CH3I(a) → CH3(a) + I(a) on the Ru(0001) facet was studied in RPBE//rev-vdW-DF2 (remark: not checked against measurements), where its reaction energy at infinite separation of the adsorbed species equals -1.63 eV. Within rev-vdW-DF2, CH2C(O)CHC(CH2)O(a) → CH2C(O)CHC(CH)O(a) + H(a) on the Mo(111) facet (remark: not checked against measurements) is found to have a reaction energy at infinite separation of the adsorbed species of 0.02 eV. The reaction O-H* + Ta(NtBu)(NMe2)3 → O-Ta(NtBu)(NMe2)2* + HNMe2 (Ta(NtBu)(NMe2)3 = (tert-butylimido)tris(dimethylamido)tantalum) on non-crystalline SiO2 with 4.1 surface OH groups per square nanometer (A = 1.45 nm² per cell) was studied in optB88-vdW//r2SCAN+rVV10 (remark: not checked against measurements; one patch of a glass that a learned potential made; the slab has a lower form), where its energy change of reaction from isolated reactants to adsorbed products equals -2.30 eV, its overall energy change of reaction from isolated reactants to isolated products equals -1.52 eV, its annealed-surface reaction energy, separated reactants to separated products equals -1.68 eV and its by-product desorption energy equals 0.79 eV.